We ran HSE on AgFeO2 (0 0 1) (C2/c) (7.4 Å film) (remark: doubtful: the run may have ended in a false, metastable or unconverged electronic or spin state) and found that its maximum site-projected spin moment is 2.577 μB.
When the (11-20) surface of Mg2Zn3STe4 (R3m) (4.3 Å film) is calculated with MS0 (remark: doubtful: it includes the strain energy of another functional's geometry), the surface energy per unit area is 0.28 J/m².
When a (010) film of Pd5Ag (about 12 Å thick, with Au for the outermost Pd) is calculated with GGA-PBEsol, the workfunction is 5.27 eV.
We ran HSE on a (101)-oriented slab of Mg2Pt4Pd2B (about 9 Å thick ({111} on the underlying cubic axes), with Hg for the outermost Mg) (remark: doubtful) and found that its near-Fermi-level density of states (DOS, window half-width ≈ 0.2 eV) is 0.310 states/eV per atom.
We ran r²SCAN on Ir(Rh) in Sc3Rh2In3 (P-62m) (1 in 6) and found that its ΔE_sub is -0.03 eV.
We ran BEEF-vdW on CsYbI3 (Pnma) (remark: doubtful: it includes the strain energy of another functional's geometry) and found that its heat of formation is -1.86 eV atom⁻¹.
When Te substituting for Bi in Sr3Bi2 (R-3) (16.7% Te) is calculated with HSE (remark: doubtful: the moment doesn't fit the electron count, so bands are partly filled on this k-mesh), the calculated highest occupied to lowest unoccupied eigenvalue gap is 0.000 eV, the total magnetization of the cell is 0.750 μB and the maximum site-projected spin moment is 0.034 μB.
We ran r²SCAN on TiCo5 (1 0 0) (Cmmm) (5.2 Å film) (remark: doubtful) and found that its near-Fermi-level density of states (DOS, window half-width ≈ 0.2 eV) is 0.822 states/eV per atom, its spin polarization P close to the Fermi level is -37.83 % and its maximum site-projected spin moment is 1.961 μB.
When a sheet of RhSb3S8 (R-3m) (1 layer) is calculated with r2SCAN+D3(BJ), the heat of formation is -0.28 eV atom⁻¹.
When Mg2Pb2Se3Te (0 1 0) (P1) (4.2 Å film) is calculated with HSE, the ionization potential is 5.61 eV.
We ran OFR2 on Hf substituting for In in AuIn2 (Fm-3m) (6.25% Hf) and found that its near-Fermi-level density of states (DOS, window half-width ≈ 0.4 eV) is 0.372 states/eV per atom.
When Si(Ge) in ZrRh3Ge2 (P6_3/mmc) (1 in 12) is calculated with HISS, the near-Fermi-level density of states (DOS, window half-width ≈ 0.4 eV) is 0.214 states/eV per atom.
When SrScIn (P4/nmm) is calculated with PET-OMAD-S (machine-learned potential), the volume per atom is 31.0 A^3/atom.
When a neutral Hf-on-Sc antisite in ScHfMo4 (F-43m) (24-atom cell, from the pure elements) is calculated with PET-MAD-S 1.6 (machine-learned potential), the E_form is -0.23 eV.
We ran HSE12s on the (110) surface of V4CrMn (P4/mmm) (4.1 Å film) and found that its workfunction is 4.57 eV.
When Mo3Ga4 (Immm) is calculated with HSE, the calculated electronic band gap is 0.00 eV.
We ran MACE-MPA-0+D3(BJ) (machine-learned potential) on neutral Vac(In) (site 1 of 2) in BaIn2Te4 (P4/nbm) (28-atom cell, from the pure elements) and found that its E_form is 2.46 eV.
When TaNiSi (Pnma) is calculated with GGA-PBEsol, the near-Fermi-level density of states (DOS, window half-width ≈ 0.4 eV) is 0.563 states/eV per atom.
When neutral Y(i) in YCuIn5 (P4/mmm) (28-atom cell, from the pure elements) is calculated with N12 (remark: doubtful: it includes the strain energy of another functional's geometry), the E_form is -1.11 eV.
When Cu(Al) in Ta2AlC MAX phase (1 in 8) is calculated with PET-OMat-S (machine-learned potential), the ΔE_sub is 0.97 eV.
We ran GGA-PBEsol on Y5Bi4S (1 1 0) (I4/m) (13.6 Å film) and found that its surface energy per unit area is 0.84 J/m².
We ran GGA-PBEsol on MoNi14Ge (P4/mmm) and found that its lattice constant a is 4.979 Å and its unit-cell edge length c is 6.961 Å.
We ran r2SCAN+SOC on neutral Ta(Sb) in Ta5Sb4 (I4/m) (27-atom cell) and found that its near-Fermi-level density of states (DOS, window half-width ≈ 0.4 eV) is 0.467 states/eV per atom.
We ran GGA-PBEsol on Ir3Co (11-20) (P-6m2) (5.4 Å film) and found that its magnetization M is 0.53 μB per atom.